Calculated properties

With r²SCAN, we obtain for the Si<sub>Ga</sub> defect (5-fold site) in CuEuGa<sub>3</sub> in I4mm (1/15 substitution) (remark: not the ground state) a DOS near E<sub>F</sub> (about ±0.4 eV) of 1.275 states/eV per atom, a DOS spin polarization near E<sub>F</sub> of 74.81 %, a net spin magnetisation per cell of 34.4 μB and a largest local spin magnetic moment μ<sub>spin</sub> of 6.792 μB. With GGA-PBEsol, we obtain for Cu substituting for Co in SrCo3Ge2 in P6/mmm (1 in 18) a DOS near E<sub>F</sub> (about ±0.4 eV) of 0.884 states/eV per atom.